DFT results

YAuZn (#62)
functional: PBEsol
transverse speed of sound in a polycrystal: 1.474 km/s
elastic Debye temperature: 183.8 K

In3Ga2N5 (#119)
functional: r2SCAN
transverse speed of sound in a polycrystal: 3.286 km/s
elastic Debye temperature: 455.3 K

Ti2Ir2Co2CdGa (#115), on the lattice of Ti2Ir2Co2ZnGa
functional: r2SCAN
transverse speed of sound in a polycrystal: 2.471 km/s
elastic Debye temperature: 349.0 K

TlMgSbBr6 (P-31c)
functional: PET-OMat-S (machine-learned potential)
transverse speed of sound in a polycrystal: 1.137 km/s
elastic Debye temperature: 114.2 K

Y3GaSe2 (C2/c)
functional: PET-OMat-S (machine-learned potential)
transverse speed of sound in a polycrystal: 2.558 km/s
elastic Debye temperature: 290.3 K

UAsTe (#129)
functional: PBEsol
transverse speed of sound in a polycrystal: 1.959 km/s
elastic Debye temperature: 226.1 K

BeFe2Si (#123)
functional: r2SCAN
transverse speed of sound in a polycrystal: 4.344 km/s
elastic Debye temperature: 679.5 K

Y3LuS4Te2 (#2), P-1 order with 43% unlike pairs
functional: PET-OMAD-S+D3(BJ) (machine-learned potential)
transverse speed of sound in a polycrystal: 2.180 km/s
elastic Debye temperature: 239.6 K

Nb4W2Si3Ge (#71)
functional: PET-MAD-S 1.6 (machine-learned potential)
transverse speed of sound in a polycrystal: 3.362 km/s
elastic Debye temperature: 447.3 K

YInPt2O7 (#74)
functional: r2SCAN
transverse speed of sound in a polycrystal: 3.366 km/s
elastic Debye temperature: 492.8 K

Sr2HgSn (#221)
functional: PET-OMAD-S (machine-learned potential)
transverse speed of sound in a polycrystal: 1.731 km/s
elastic Debye temperature: 181.9 K

LiVTe2 (#164)
functional: SevenNet-l3i5 (machine-learned potential)
transverse speed of sound in a polycrystal: 1.078 km/s
elastic Debye temperature: 127.0 K

Zr3Ru3Si2Ge (#190)
functional: PET-OMAD-S (machine-learned potential)
transverse speed of sound in a polycrystal: 3.273 km/s
elastic Debye temperature: 433.9 K

Mg2SiGeP2As2 (P1), P1 order with 58% unlike pairs
functional: PET-OMat-S+D3(BJ) (machine-learned potential)
transverse speed of sound in a polycrystal: 2.841 km/s
elastic Debye temperature: 335.9 K

gold (#63)
functional: r2SCAN
transverse speed of sound in a polycrystal: 1.089 km/s
elastic Debye temperature: 141.6 K
experimental value: Au (Fm-3m): transverse speed of sound 1.176 km/s (298 K, quasi-isotropic); Au (fcc, Fm-3m): Debye temperature 170 K

Ca3HgO (#221)
functional: LDA
remark: doubtful
transverse speed of sound in a polycrystal: 2.595 km/s
elastic Debye temperature: 310.0 K

Cd4ZnSe3STe (C2), C2 order with 50% unlike pairs
functional: SevenNet-l3i5 (machine-learned potential)
transverse speed of sound in a polycrystal: 1.686 km/s
elastic Debye temperature: 183.9 K

UCu2P2O10 (#12)
functional: r2SCAN
transverse speed of sound in a polycrystal: 2.662 km/s
elastic Debye temperature: 376.9 K

MgCu2Zn3O6 (#157)
functional: r2SCAN
transverse speed of sound in a polycrystal: 2.040 km/s
elastic Debye temperature: 304.0 K

AuCu2GeTe4 (#39)
functional: SevenNet-0 (machine-learned potential)
transverse speed of sound in a polycrystal: 0.992 km/s
elastic Debye temperature: 110.5 K

Cr3AlN2 (#194), on the lattice of Ti3AlN2
functional: r2SCAN
transverse speed of sound in a polycrystal: 4.591 km/s
elastic Debye temperature: 652.9 K

palladium
functional: PBEsol
transverse speed of sound in a polycrystal: 2.100 km/s
elastic Debye temperature: 288.9 K
experimental value: transverse speed of sound 1.958 km/s (298 K, quasi-isotropic), Debye temperature 275 K (fcc, 298 K, calorimetric)

Ni9ZnBi2 (#123)
functional: r2SCAN
transverse speed of sound in a polycrystal: 2.467 km/s
elastic Debye temperature: 352.5 K

Sc2CrMnCSi2 (#8), Cm order with 33% unlike pairs
functional: MACE-MPA-0 (machine-learned potential)
transverse speed of sound in a polycrystal: 3.920 km/s
elastic Debye temperature: 536.0 K

YSc2In2N5 (#15)
functional: MACE-MPA-0 (machine-learned potential)
transverse speed of sound in a polycrystal: 4.163 km/s
elastic Debye temperature: 587.8 K

hcp scandium
functional: r2SCAN
transverse speed of sound in a polycrystal: 3.056 km/s
elastic Debye temperature: 347.3 K
experimental value: transverse speed of sound 3.07 km/s, Debye temperature 346.7 K (at 0 K)

La3Mn2N3P2 (#139)
functional: PBEsol
transverse speed of sound in a polycrystal: 3.444 km/s
elastic Debye temperature: 461.0 K

Hf4TeS (#38)
functional: PET-OMAD-S (machine-learned potential)
transverse speed of sound in a polycrystal: 2.421 km/s
elastic Debye temperature: 290.4 K

LiSnCl3 (Pm)
functional: PBEsol
transverse speed of sound in a polycrystal: 1.245 km/s
elastic Debye temperature: 138.1 K

YFe2NiGa4 (#166)
functional: r2SCAN
transverse speed of sound in a polycrystal: 2.416 km/s
elastic Debye temperature: 321.4 K

CsKS (#62)
functional: PBEsol
transverse speed of sound in a polycrystal: 1.702 km/s
elastic Debye temperature: 175.1 K

In4P2AsSb (#25)
functional: r2SCAN
transverse speed of sound in a polycrystal: 2.372 km/s
elastic Debye temperature: 257.5 K